| Formula | Space group | Functional | Electronic density of states near the Fermi level (within about 0.4 eV) [states/eV per atom] |
|---|---|---|---|
| NbTa2Si6 | No. 21 | RPBE | 0.313 |